Simulation summary

| crystal | system | functional | remark | result |
|---|---|---|---|---|
| gaseous SMe⁺ | singlet, rearranged, cation of: methanethiyl radical | ωB97X-D3(BJ) | - | Hirshfeld charge on S 0.43 e |
| In-Ga-O in the amorphous phase (In:Ga at. ratio 2:1) | Ga atom (bonded to 4 O; 3.57 Å from the defect) at interstitial H (charge -1; as H on metal; nearest metals In at 1.8 Å, In at 2.0 Å, Ga at 2.4 Å, Ga at 3.3 Å and Ga at 3.6 Å) | LAK on r2SCAN geometries | such values missed their lab check; a learned potential made the glass; usually not the lowest form at this charge | ⁷¹Ga C_Q 23.9 MHz |
| In-Ga-O in the amorphous phase (In:Ga at. ratio 1:5) | H atom (neighbours Ga at 1.53 Å (which has 3 O); nearest O at 2.56 and 2.62 Å) at an O vacancy holding one H (charge -1; as H on metal; the missing O was bonded to 3 Ga; nearest metals Ga at 1.8 Å, Ga at 1.8 Å, Ga at 2.0 Å, Ga at 3.3 Å and Ga at 3.6 Å) | LAK on r2SCAN geometries | such values missed their lab check, which had only other elements; a learned potential made the glass; metals trap two of the electrons, and in HSE06 such forms are almost never as stable as charge +1 | NQCC C_Q for ²H 0.089 MHz; asymmetry η$_Q$ of the quadrupole coupling tensor 0.06 |
| corundum (Al$_2$O$_3$) | $\mathrm{Ge_{Al}}$–$\mathrm{Mg_{Al}}$ complex, charge -1, spin 1/2, about C3 symmetry, nucleus: O with 4 Al at 1.83 to 2.00 Å, 4.22 Å from the atom with the most spin, mean of 3 alike | r2SCAN on HSE06 geometries | this charge is never the stable one | e²qQ/h for ¹⁷O 2.08 MHz; Voronoi spin population of the atom 0.006 electrons |